Relaxed structures from a DFT study of Sb on Hf's site in free-standing monolayer 1T-HfS2

They can include metastable forms and reference structures, such as a clean host or a free molecule. Learned potentials proposed many of the starting structures, and made any amorphous part.

A slab (Hf35S72Sb, charge +2, net moment 1 μB), relaxed in r2SCAN+rVV10:
108
Lattice="21.7999 0 0 -10.8999 18.8793 0 0 0 19" pbc="T T F"
S 1.792 1.034 8.058
S 20.009 1.033 8.056
S 5.45 1.053 8.057
S 9.082 1.051 8.064
S 12.717 1.051 8.064
S 16.35 1.053 8.054
S 0.001 4.196 8.061
S 3.638 4.192 8.055
S 7.268 4.196 8.069
S 10.9 4.198 8.069
S 14.532 4.196 8.067
S 18.162 4.192 8.052
S -1.822 7.343 8.056
S 1.822 7.343 8.057
S 5.452 7.34 8.064
S 9.085 7.341 8.07
S 12.714 7.342 8.069
S 16.348 7.341 8.062
S -3.636 10.488 8.062
S 0 10.489 8.058
S 3.636 10.488 8.063
S 7.27 10.488 8.066
S 10.9 10.488 8.072
S 14.53 10.489 8.065
S -5.453 13.631 8.061
S -1.817 13.635 8.06
S 1.817 13.635 8.06
S 5.453 13.63 8.06
S 9.089 13.632 8.059
S 12.711 13.633 8.06
S -7.266 16.78 8.067
S -3.631 16.785 8.061
S 0 16.783 8.063
S 3.63 16.785 8.059
S 7.266 16.779 8.064
S 10.901 16.808 8.06
Sb 0.001 -0.002 9.493
Hf 3.689 0 9.496
Hf 7.285 0 9.501
Hf 10.9 0 9.502
Hf 14.515 0 9.5
Hf 18.111 0.001 9.492
Hf -1.845 3.194 9.491
Hf 1.843 3.195 9.494
Hf 5.462 3.153 9.516
Hf 9.087 3.151 9.507
Hf 12.712 3.15 9.505
Hf 16.337 3.155 9.512
Hf -3.642 6.309 9.497
Hf 0 6.308 9.477
Hf 3.643 6.309 9.498
Hf 7.272 6.294 9.507
Hf 10.9 6.293 9.512
Hf 14.527 6.295 9.505
Hf -5.45 9.439 9.501
Hf -1.815 9.445 9.496
Hf 1.815 9.445 9.497
Hf 5.45 9.439 9.503
Hf 9.085 9.434 9.509
Hf 12.715 9.434 9.508
Hf -7.257 12.57 9.502
Hf -3.628 12.585 9.499
Hf 0 12.586 9.496
Hf 3.628 12.584 9.498
Hf 7.258 12.57 9.503
Hf 10.9 12.572 9.52
Hf -9.055 15.683 9.5
Hf -5.437 15.726 9.484
Hf -1.813 15.728 9.499
Hf 1.812 15.728 9.498
Hf 5.435 15.725 9.481
Hf 9.053 15.685 9.497
S -0.001 2.068 10.928
S 3.631 2.097 10.928
S 7.267 2.093 10.942
S 10.9 2.096 10.941
S 14.534 2.093 10.939
S 18.169 2.097 10.925
S -1.811 5.243 10.936
S 1.81 5.244 10.938
S 5.445 5.247 10.941
S 9.082 5.243 10.947
S 12.719 5.243 10.945
S 16.355 5.246 10.938
S -3.63 8.388 10.937
S 0 8.388 10.93
S 3.631 8.389 10.938
S 7.264 8.391 10.943
S 10.9 8.391 10.948
S 14.536 8.391 10.942
S -5.449 11.539 10.94
S -1.815 11.536 10.936
S 1.816 11.537 10.936
S 5.449 11.539 10.94
S 9.079 11.539 10.944
S 12.721 11.539 10.944
S -7.264 14.689 10.943
S -3.634 14.684 10.934
S 0 14.682 10.937
S 3.635 14.684 10.933
S 7.264 14.69 10.941
S 10.9 14.686 10.932
S -9.109 17.846 10.932
S -5.454 17.826 10.941
S -1.818 17.829 10.94
S 1.819 17.829 10.939
S 5.454 17.827 10.938
S 9.108 17.847 10.93

A slab (Hf35S72Sb, charge +1), relaxed in r2SCAN+rVV10:
108
Lattice="21.7999 0 0 -10.8999 18.8793 0 0 0 19" pbc="T T F"
S 1.791 1.034 8.051
S 20.008 1.034 8.052
S 5.451 1.055 8.052
S 9.083 1.052 8.066
S 12.717 1.051 8.067
S 16.348 1.055 8.052
S 0 4.198 8.055
S 3.64 4.192 8.051
S 7.269 4.197 8.071
S 10.9 4.198 8.073
S 14.531 4.196 8.071
S 18.16 4.192 8.05
S -1.823 7.343 8.055
S 1.823 7.343 8.056
S 5.453 7.341 8.065
S 9.086 7.341 8.073
S 12.714 7.341 8.073
S 16.346 7.341 8.064
S -3.636 10.488 8.063
S 0 10.489 8.059
S 3.637 10.488 8.064
S 7.27 10.488 8.068
S 10.9 10.488 8.075
S 14.529 10.488 8.067
S -5.454 13.629 8.06
S -1.817 13.636 8.06
S 1.817 13.635 8.06
S 5.453 13.629 8.061
S 9.089 13.631 8.058
S 12.71 13.631 8.057
S -7.265 16.779 8.061
S -3.63 16.787 8.059
S 0 16.785 8.065
S 3.63 16.787 8.06
S 7.265 16.779 8.061
S 10.9 16.807 8.055
Hf 3.69 0.001 9.487
Hf 7.286 0 9.501
Hf 10.9 0 9.504
Hf 14.515 0 9.502
Hf 18.109 0.001 9.487
Hf -1.846 3.196 9.487
Hf 1.843 3.197 9.487
Hf 5.462 3.154 9.514
Hf 9.087 3.151 9.509
Hf 12.711 3.151 9.509
Hf 16.335 3.156 9.514
Hf -3.643 6.309 9.495
Hf 0 6.308 9.472
Hf 3.643 6.309 9.496
Hf 7.273 6.294 9.509
Hf 10.9 6.293 9.515
Hf 14.526 6.295 9.508
Hf -5.45 9.439 9.502
Hf -1.815 9.446 9.496
Hf 1.815 9.445 9.496
Hf 5.45 9.439 9.504
Hf 9.085 9.433 9.511
Hf 12.714 9.434 9.511
Hf -7.256 12.57 9.503
Hf -3.627 12.585 9.498
Hf 0 12.586 9.495
Hf 3.627 12.584 9.498
Hf 7.258 12.569 9.503
Hf 10.899 12.572 9.522
Hf -9.055 15.68 9.492
Hf -5.437 15.726 9.477
Hf -1.813 15.728 9.498
Hf 1.811 15.728 9.498
Hf 5.433 15.724 9.478
Hf 9.05 15.684 9.493
Sb -10.899 18.876 9.484
S 0 2.066 10.916
S 3.629 2.096 10.921
S 7.264 2.092 10.94
S 10.9 2.095 10.943
S 14.535 2.093 10.94
S 18.171 2.096 10.921
S -1.809 5.241 10.932
S 1.809 5.241 10.933
S 5.443 5.246 10.939
S 9.081 5.243 10.948
S 12.719 5.243 10.948
S 16.356 5.246 10.938
S -3.63 8.388 10.936
S 0 8.387 10.928
S 3.629 8.388 10.937
S 7.264 8.392 10.944
S 10.9 8.392 10.95
S 14.537 8.391 10.943
S -5.45 11.54 10.939
S -1.816 11.537 10.935
S 1.815 11.537 10.935
S 5.449 11.54 10.94
S 9.078 11.54 10.945
S 12.721 11.54 10.944
S -7.265 14.692 10.939
S -3.636 14.685 10.931
S 0 14.683 10.936
S 3.636 14.685 10.932
S 7.265 14.692 10.939
S 10.9 14.689 10.927
S -9.111 17.848 10.921
S -5.458 17.826 10.936
S -1.82 17.829 10.939
S 1.82 17.829 10.939
S 5.457 17.827 10.936
S 9.11 17.848 10.921

A slab (Hf35S72Sb, net moment 1 μB), relaxed in r2SCAN+rVV10:
108
Lattice="21.7999 0 0 -10.8999 18.8793 0 0 0 19" pbc="T T F"
S 1.858 1.072 8.055
S 5.466 1.057 8.062
S 9.087 1.052 8.067
S 12.713 1.052 8.066
S 16.334 1.056 8.06
S 19.942 1.072 8.056
S 0 4.205 8.061
S 3.648 4.205 8.061
S 7.272 4.198 8.07
S 10.9 4.197 8.07
S 14.527 4.198 8.068
S 18.152 4.204 8.059
S -1.82 7.346 8.058
S 1.821 7.345 8.059
S 5.455 7.343 8.065
S 9.085 7.34 8.068
S 12.714 7.34 8.068
S 16.345 7.344 8.063
S -3.634 10.488 8.059
S 0 10.489 8.058
S 3.635 10.488 8.06
S 7.268 10.483 8.064
S 10.9 10.483 8.068
S 14.532 10.484 8.063
S -5.449 13.63 8.06
S -1.816 13.636 8.059
S 1.816 13.635 8.059
S 5.449 13.63 8.059
S 9.083 13.618 8.06
S 12.718 13.618 8.06
S 10.9 16.733 8.055
S -7.258 16.777 8.063
S -3.628 16.784 8.061
S 0 16.783 8.062
S 3.628 16.783 8.06
S 7.259 16.777 8.062
Hf 3.666 0 9.501
Hf 7.274 0.001 9.503
Hf 10.9 0 9.503
Hf 14.526 0 9.502
Hf 18.133 0.001 9.5
Hf 9.085 3.148 9.507
Hf 12.713 3.148 9.506
Hf -1.833 3.174 9.5
Hf 1.831 3.175 9.5
Hf 5.456 3.151 9.51
Hf 16.341 3.152 9.508
Hf -3.637 6.299 9.498
Hf 0 6.302 9.49
Hf 3.638 6.3 9.5
Hf 7.269 6.294 9.505
Hf 10.9 6.293 9.508
Hf 14.531 6.295 9.504
Hf -5.45 9.439 9.499
Hf -1.817 9.443 9.496
Hf 1.817 9.442 9.496
Hf 5.45 9.44 9.501
Hf 9.083 9.436 9.505
Hf 12.717 9.437 9.504
Hf -7.262 12.579 9.5
Hf -3.631 12.585 9.496
Hf 0 12.586 9.494
Hf 3.631 12.584 9.497
Hf 7.264 12.579 9.499
Hf 10.899 12.578 9.509
Hf -9.066 15.702 9.502
Hf -5.442 15.73 9.491
Hf -1.815 15.731 9.498
Hf 1.814 15.731 9.498
Hf 5.441 15.728 9.49
Hf 9.064 15.705 9.502
Sb -10.899 18.876 9.495
S 0 2.143 10.941
S 3.641 2.103 10.939
S 7.271 2.096 10.944
S 10.9 2.097 10.944
S 14.53 2.097 10.942
S 18.158 2.103 10.938
S 5.451 5.249 10.942
S 9.084 5.245 10.945
S 12.717 5.245 10.944
S 16.349 5.249 10.94
S -1.818 5.262 10.939
S 1.817 5.262 10.94
S -3.633 8.395 10.935
S 0 8.396 10.932
S 3.632 8.395 10.937
S 7.266 8.392 10.941
S 10.9 8.391 10.943
S 14.535 8.391 10.94
S -5.446 11.535 10.936
S -1.815 11.538 10.933
S 1.815 11.538 10.934
S 5.446 11.536 10.937
S 9.079 11.534 10.941
S 12.72 11.534 10.941
S -7.251 14.674 10.941
S -3.629 14.681 10.934
S 0 14.681 10.935
S 3.629 14.681 10.933
S 7.252 14.674 10.94
S 10.9 14.674 10.938
S -9.044 17.808 10.944
S -5.435 17.822 10.941
S -1.813 17.827 10.939
S 1.814 17.827 10.939
S 5.435 17.822 10.941
S 9.044 17.808 10.943

A slab (Hf35S72Sb, charge +1), relaxed in HSE06:
108
Lattice="21.8967 0 0 -10.9484 18.9631 0 0 0 19" pbc="T T F"
S 1.785 1.03 8.076
S 20.11 1.031 8.08
S 5.468 1.058 8.061
S 9.121 1.056 8.067
S 12.776 1.056 8.068
S 16.429 1.058 8.064
S -0.001 4.212 8.072
S 3.65 4.206 8.061
S 7.298 4.213 8.073
S 10.949 4.215 8.072
S 14.599 4.213 8.075
S 18.247 4.205 8.064
S -1.83 7.372 8.062
S 1.83 7.372 8.061
S 5.475 7.371 8.067
S 9.125 7.375 8.072
S 12.772 7.374 8.073
S 16.422 7.371 8.067
S -3.652 10.534 8.064
S 0 10.534 8.059
S 3.653 10.534 8.064
S 7.303 10.537 8.068
S 10.948 10.537 8.076
S 14.594 10.537 8.068
S -5.479 13.692 8.062
S -1.825 13.696 8.059
S 1.826 13.696 8.06
S 5.48 13.693 8.064
S 9.131 13.699 8.065
S 12.765 13.699 8.064
S -7.301 16.856 8.073
S -3.648 16.862 8.061
S 0 16.859 8.064
S 3.649 16.862 8.064
S 7.3 16.857 8.075
S 10.947 16.899 8.079
Hf 3.706 0 9.499
Hf 7.318 0 9.499
Hf 10.949 0 9.5
Hf 14.579 0.001 9.502
Hf 18.191 0 9.503
Hf -1.852 3.208 9.504
Hf 1.851 3.21 9.5
Hf 5.486 3.167 9.517
Hf 9.127 3.165 9.505
Hf 12.769 3.165 9.506
Hf 16.41 3.169 9.519
Hf -3.658 6.337 9.499
Hf 0 6.336 9.48
Hf 3.659 6.337 9.499
Hf 7.305 6.322 9.505
Hf 10.949 6.321 9.509
Hf 14.592 6.323 9.507
Hf -5.474 9.481 9.499
Hf -1.823 9.488 9.493
Hf 1.823 9.487 9.493
Hf 5.474 9.481 9.5
Hf 9.126 9.475 9.507
Hf 12.771 9.476 9.507
Hf -7.289 12.625 9.501
Hf -3.643 12.641 9.493
Hf 0 12.642 9.491
Hf 3.643 12.64 9.493
Hf 7.29 12.625 9.501
Hf 10.948 12.628 9.521
Hf -9.095 15.753 9.504
Hf -5.461 15.796 9.479
Hf -1.821 15.798 9.493
Hf 1.82 15.798 9.494
Hf 5.459 15.795 9.482
Hf 9.092 15.754 9.505
Sb -10.948 18.96 9.5
S 0.002 2.063 10.925
S 3.648 2.106 10.927
S 7.299 2.101 10.936
S 10.948 2.104 10.935
S 14.597 2.102 10.938
S 18.248 2.107 10.93
S -1.817 5.267 10.938
S 1.817 5.265 10.937
S 5.469 5.27 10.936
S 9.122 5.267 10.94
S 12.774 5.267 10.941
S 16.427 5.271 10.937
S -3.647 8.427 10.931
S 0 8.427 10.925
S 3.646 8.426 10.931
S 7.296 8.429 10.935
S 10.948 8.429 10.941
S 14.601 8.43 10.936
S -5.473 11.592 10.932
S -1.824 11.589 10.927
S 1.824 11.589 10.927
S 5.474 11.591 10.933
S 9.118 11.591 10.939
S 12.779 11.591 10.938
S -3.65 14.75 10.925
S 0 14.748 10.928
S 3.65 14.749 10.926
S -7.295 14.757 10.938
S 7.295 14.756 10.941
S 10.949 14.751 10.931
S -9.162 17.932 10.926
S -5.48 17.905 10.937
S -1.828 17.908 10.931
S 1.826 17.908 10.933
S 5.478 17.904 10.939
S 9.162 17.933 10.928

A slab (Hf35S72Sb, net moment 1 μB), relaxed in HSE06:
108
Lattice="21.8967 0 0 -10.9484 18.9631 0 0 0 19" pbc="T T F"
S 1.858 1.072 8.07
S 5.486 1.06 8.067
S 9.126 1.055 8.066
S 12.77 1.056 8.065
S 16.41 1.06 8.065
S 20.039 1.073 8.07
S 0.001 4.222 8.07
S 3.661 4.221 8.067
S 7.302 4.215 8.07
S 10.948 4.215 8.068
S 14.594 4.216 8.069
S 18.236 4.222 8.066
S -1.827 7.377 8.063
S 1.827 7.376 8.063
S 5.477 7.375 8.066
S 9.125 7.373 8.067
S 12.772 7.374 8.068
S 16.42 7.376 8.066
S -3.65 10.534 8.062
S 0 10.535 8.06
S 3.65 10.534 8.061
S 7.3 10.531 8.065
S 10.949 10.531 8.069
S 14.597 10.532 8.066
S -5.474 13.692 8.063
S -1.825 13.696 8.06
S 1.824 13.695 8.059
S 5.474 13.692 8.061
S 9.124 13.682 8.065
S 12.774 13.682 8.066
S 10.949 16.818 8.069
S -7.292 16.852 8.07
S -3.646 16.858 8.063
S 0 16.857 8.061
S 3.646 16.858 8.062
S 7.293 16.852 8.068
Hf 3.68 0 9.506
Hf 7.306 0.001 9.501
Hf 10.948 0 9.498
Hf 14.592 0 9.499
Hf 18.217 0 9.504
Hf -1.839 3.185 9.506
Hf 1.837 3.186 9.506
Hf 5.479 3.164 9.51
Hf 9.125 3.162 9.501
Hf 12.77 3.161 9.501
Hf 16.415 3.165 9.507
Hf -3.652 6.326 9.499
Hf 0 6.329 9.494
Hf 3.653 6.326 9.5
Hf 7.301 6.322 9.501
Hf 10.949 6.321 9.503
Hf 14.596 6.323 9.501
Hf -5.474 9.481 9.498
Hf -1.825 9.484 9.495
Hf 1.825 9.484 9.495
Hf 5.474 9.481 9.498
Hf 9.124 9.478 9.501
Hf 12.773 9.479 9.501
Hf -7.295 12.636 9.5
Hf -3.647 12.641 9.495
Hf 0 12.642 9.491
Hf 3.647 12.64 9.494
Hf 7.296 12.636 9.498
Hf 10.948 12.634 9.509
Hf -9.108 15.775 9.507
Hf -5.467 15.799 9.492
Hf -1.823 15.801 9.495
Hf 1.822 15.801 9.494
Hf 5.466 15.798 9.49
Hf 9.106 15.778 9.506
Sb -10.947 18.96 9.5
S 0 2.146 10.94
S 3.658 2.112 10.939
S 7.304 2.106 10.937
S 10.949 2.106 10.934
S 14.593 2.106 10.935
S 18.238 2.112 10.937
S -1.826 5.285 10.938
S 1.826 5.285 10.939
S 5.476 5.273 10.937
S 9.124 5.268 10.936
S 12.772 5.268 10.935
S 16.421 5.272 10.936
S -3.649 8.432 10.931
S 0 8.434 10.929
S 3.649 8.433 10.931
S 7.298 8.429 10.934
S 10.948 8.427 10.935
S 14.599 8.428 10.934
S -5.47 11.587 10.932
S -1.823 11.59 10.928
S 1.823 11.59 10.927
S 5.47 11.587 10.93
S 9.12 11.584 10.935
S 12.777 11.584 10.936
S -7.284 14.739 10.939
S -3.644 14.746 10.929
S 0 14.747 10.927
S 3.644 14.746 10.927
S 7.284 14.739 10.937
S 10.948 14.738 10.938
S -9.09 17.89 10.941
S -5.458 17.901 10.939
S -1.821 17.907 10.931
S 1.821 17.906 10.93
S 5.458 17.902 10.937
S 9.09 17.89 10.94

A slab (Hf35S72Sb, charge -1), relaxed in r2SCAN+rVV10:
108
Lattice="21.7999 0 0 -10.8999 18.8793 0 0 0 19" pbc="T T F"
S 1.928 1.113 8.047
S 19.871 1.113 8.048
S 0 10.487 8.046
S -1.817 13.633 8.043
S 1.818 13.634 8.044
S 10.899 16.65 8.049
S -3.627 16.78 8.046
S 0.001 16.784 8.043
S 5.485 1.062 8.055
S 9.092 1.057 8.057
S 12.708 1.057 8.059
S 16.314 1.062 8.059
S 0 4.216 8.053
S 3.663 4.221 8.058
S 7.278 4.203 8.067
S 10.9 4.202 8.072
S 14.522 4.203 8.069
S 18.137 4.221 8.06
S -1.821 7.348 8.054
S 1.82 7.349 8.053
S 5.462 7.348 8.065
S 9.088 7.341 8.075
S 12.711 7.34 8.076
S 16.338 7.347 8.067
S -3.637 10.485 8.051
S 3.637 10.487 8.053
S 7.269 10.477 8.069
S 10.9 10.476 8.075
S 14.531 10.476 8.068
S -5.448 13.627 8.052
S 5.448 13.628 8.055
S 9.077 13.596 8.065
S 12.723 13.596 8.064
S -7.252 16.771 8.053
S 3.628 16.781 8.05
S 7.251 16.771 8.055
Hf 3.648 -0.001 9.499
Hf 7.265 0 9.491
Hf 10.9 0 9.49
Hf 14.536 0 9.495
Hf 18.152 0 9.502
Hf 5.451 3.148 9.501
Hf 9.083 3.145 9.504
Hf 12.715 3.145 9.506
Hf 16.347 3.149 9.503
Hf -1.823 3.158 9.501
Hf 1.821 3.158 9.5
Hf -3.632 6.29 9.5
Hf 0 6.296 9.495
Hf 3.632 6.29 9.498
Hf 7.265 6.294 9.507
Hf 10.9 6.293 9.518
Hf 14.534 6.295 9.509
Hf -5.45 9.439 9.502
Hf -1.819 9.439 9.489
Hf 1.819 9.439 9.49
Hf 5.45 9.439 9.502
Hf 9.081 9.44 9.512
Hf 12.718 9.44 9.512
Hf -7.268 12.588 9.501
Hf -3.634 12.584 9.486
Hf 0 12.586 9.477
Hf 3.634 12.584 9.49
Hf 7.268 12.588 9.503
Hf 10.899 12.584 9.51
Hf -9.076 15.72 9.504
Hf -5.447 15.731 9.491
Hf -1.816 15.734 9.482
Hf 1.815 15.734 9.484
Hf 5.446 15.731 9.495
Hf 9.074 15.721 9.505
Sb -10.899 18.876 9.503
S 3.652 2.108 10.943
S 7.275 2.096 10.939
S 10.899 2.093 10.941
S 14.524 2.096 10.942
S 18.148 2.109 10.946
S 9.083 5.242 10.949
S -1.824 5.285 10.939
S 1.825 5.285 10.938
S 5.454 5.25 10.943
S 16.345 5.25 10.945
S -3.631 8.403 10.934
S 0 8.405 10.928
S 3.631 8.402 10.934
S 7.264 8.39 10.949
S 14.536 8.391 10.949
S -5.437 11.533 10.934
S -1.811 11.541 10.921
S 1.811 11.541 10.923
S 5.437 11.533 10.936
S 12.722 11.53 10.949
S -7.233 14.658 10.939
S -3.619 14.678 10.923
S -0.001 14.68 10.918
S 3.619 14.678 10.926
S 7.234 14.658 10.942
S 10.901 14.664 10.95
S -5.409 17.817 10.934
S -1.806 17.823 10.924
S 1.805 17.823 10.927
S 5.409 17.817 10.938
S 0 2.234 10.955
S 12.716 5.242 10.95
S 10.9 8.39 10.953
S 9.078 11.53 10.95
S -8.966 17.763 10.956
S 8.966 17.764 10.957

A slab (Hf35S72Sb, charge -1), relaxed in HSE06:
108
Lattice="21.8967 0 0 -10.9484 18.9631 0 0 0 19" pbc="T T F"
S 3.648 10.536 8.049
S 1.938 1.117 8.053
S 5.511 1.062 8.059
S 9.133 1.055 8.058
S 12.763 1.055 8.057
S 16.387 1.063 8.057
S 19.959 1.118 8.052
S 0.001 4.233 8.054
S 3.676 4.238 8.058
S 7.307 4.217 8.056
S 10.948 4.215 8.055
S 14.59 4.217 8.056
S 18.222 4.239 8.057
S -1.826 7.384 8.053
S 1.826 7.383 8.052
S 5.481 7.38 8.053
S 9.126 7.372 8.052
S 12.771 7.372 8.052
S 16.416 7.381 8.053
S -3.647 10.536 8.051
S 0 10.537 8.053
S 7.297 10.525 8.051
S 10.949 10.525 8.052
S 14.601 10.526 8.053
S -5.466 13.69 8.054
S -1.823 13.695 8.055
S 1.822 13.695 8.054
S 5.466 13.69 8.051
S 9.115 13.661 8.054
S 12.783 13.661 8.055
S 10.949 16.727 8.052
S -7.28 16.846 8.055
S 7.281 16.846 8.053
S -3.64 16.853 8.056
S 0 16.855 8.055
S 3.64 16.853 8.054
Hf 3.66 -0.001 9.5
Hf 7.297 0 9.494
Hf 10.949 0 9.492
Hf 14.601 0 9.493
Hf 18.238 0 9.498
Hf -1.828 3.167 9.5
Hf 1.827 3.169 9.5
Hf 5.475 3.161 9.494
Hf 9.124 3.159 9.49
Hf 12.772 3.158 9.489
Hf 16.421 3.162 9.493
Hf -3.647 6.317 9.489
Hf 0 6.323 9.492
Hf 3.648 6.318 9.49
Hf 7.298 6.322 9.486
Hf 10.949 6.321 9.488
Hf 14.599 6.323 9.487
Hf -5.474 9.481 9.487
Hf -1.826 9.481 9.489
Hf 1.827 9.481 9.488
Hf 5.474 9.481 9.485
Hf 9.122 9.481 9.484
Hf 12.775 9.482 9.485
Hf -7.3 12.644 9.489
Hf -3.65 12.64 9.49
Hf 0 12.642 9.486
Hf 3.651 12.64 9.488
Hf 7.301 12.644 9.486
Hf 10.948 12.641 9.489
Hf -9.118 15.793 9.499
Hf -5.472 15.802 9.493
Hf -1.824 15.804 9.493
Hf 1.824 15.804 9.491
Hf 5.471 15.801 9.491
Hf 9.115 15.795 9.499
Sb -10.946 18.959 9.502
S 3.671 2.119 10.939
S 7.31 2.111 10.93
S 10.949 2.109 10.927
S 14.587 2.111 10.929
S 18.226 2.118 10.938
S -1.835 5.309 10.93
S 1.836 5.31 10.931
S 5.483 5.276 10.927
S 9.126 5.27 10.923
S 12.771 5.27 10.922
S 16.414 5.276 10.927
S -3.652 8.439 10.922
S 0.001 8.441 10.923
S 3.653 8.44 10.921
S 7.301 8.428 10.922
S 10.948 8.426 10.92
S 14.596 8.427 10.923
S -5.466 11.58 10.922
S -1.822 11.59 10.923
S 1.823 11.59 10.922
S 5.467 11.58 10.92
S 9.121 11.577 10.923
S 12.775 11.576 10.924
S -7.268 14.718 10.93
S -3.639 14.742 10.926
S 0.001 14.744 10.925
S 3.64 14.741 10.924
S 7.268 14.717 10.928
S 10.948 14.724 10.936
S -9.004 17.839 10.95
S 9.003 17.839 10.949
S -5.434 17.897 10.933
S -1.814 17.905 10.927
S 1.815 17.905 10.926
S 5.434 17.897 10.931
S 0 2.246 10.951

A slab (Hf35S72Sb, charge -2, net moment 1 μB), relaxed in r2SCAN+rVV10:
108
Lattice="21.7999 0 0 -10.8999 18.8793 0 0 0 19" pbc="T T F"
S 1.934 1.115 8.041
S 19.866 1.114 8.042
S 0 4.219 8.049
S -1.82 7.354 8.049
S 0.001 10.492 8.047
S 10.899 16.643 8.046
S 5.489 1.059 8.06
S 9.094 1.055 8.063
S 12.705 1.054 8.067
S 16.308 1.059 8.057
S 3.665 4.225 8.051
S 7.279 4.203 8.067
S 10.899 4.201 8.064
S 14.519 4.203 8.066
S 18.134 4.225 8.051
S 9.086 7.342 8.071
S 12.711 7.341 8.065
S 1.819 7.354 8.054
S 5.461 7.351 8.056
S 16.338 7.351 8.062
S -3.636 10.491 8.057
S 3.633 10.492 8.059
S 7.267 10.477 8.059
S 10.899 10.477 8.071
S 14.532 10.478 8.061
S -5.444 13.628 8.058
S -1.817 13.636 8.058
S 1.816 13.634 8.053
S 5.443 13.629 8.063
S 9.073 13.594 8.06
S 12.726 13.596 8.064
S -7.249 16.769 8.059
S -3.623 16.779 8.056
S -0.001 16.783 8.06
S 3.623 16.779 8.057
S 7.247 16.769 8.058
Hf 3.652 0.001 9.5
Hf 7.269 0.002 9.502
Hf 10.9 0 9.505
Hf 14.531 -0.001 9.504
Hf 18.149 -0.001 9.499
Hf 9.086 3.149 9.508
Hf 12.712 3.148 9.509
Hf -1.824 3.162 9.495
Hf 1.826 3.166 9.495
Hf 5.454 3.153 9.5
Hf 16.345 3.151 9.499
Hf -3.632 6.296 9.496
Hf 0.002 6.301 9.494
Hf 3.636 6.298 9.497
Hf 7.266 6.297 9.507
Hf 10.898 6.295 9.514
Hf 14.531 6.297 9.507
Hf -5.449 9.439 9.501
Hf -1.816 9.443 9.494
Hf 1.821 9.441 9.495
Hf 5.45 9.44 9.504
Hf 9.08 9.438 9.511
Hf 12.716 9.436 9.51
Hf -3.631 12.583 9.498
Hf 0.003 12.584 9.493
Hf 3.635 12.581 9.5
Hf 7.265 12.581 9.505
Hf 10.898 12.578 9.507
Hf 14.533 12.582 9.504
Hf -9.074 15.714 9.506
Hf -5.445 15.73 9.501
Hf -1.812 15.731 9.499
Hf 1.814 15.73 9.5
Hf 5.443 15.727 9.503
Hf 9.07 15.714 9.507
Sb -10.898 18.875 9.49
S 3.652 2.109 10.942
S 7.275 2.101 10.95
S 10.902 2.097 10.948
S 14.526 2.1 10.949
S 18.15 2.109 10.941
S 0.001 2.233 10.948
S 5.456 5.25 10.942
S 12.719 5.244 10.948
S -1.825 5.282 10.936
S 1.826 5.284 10.941
S 16.346 5.251 10.944
S -3.632 8.4 10.941
S 0.001 8.4 10.932
S 3.634 8.4 10.946
S 7.268 8.388 10.948
S 14.537 8.388 10.947
S -5.439 11.528 10.941
S -1.812 11.537 10.94
S 1.815 11.536 10.936
S 5.441 11.529 10.95
S 9.083 11.527 10.949
S -7.235 14.655 10.949
S -3.621 14.676 10.938
S 0.001 14.678 10.944
S 3.624 14.677 10.94
S 10.901 14.661 10.95
S -5.411 17.819 10.945
S -1.806 17.825 10.941
S 1.808 17.825 10.945
S 5.414 17.821 10.943
S 9.084 5.246 10.955
S 10.9 8.388 10.959
S 12.72 11.527 10.952
S 7.237 14.655 10.951
S -8.97 17.767 10.953
S 8.97 17.765 10.954
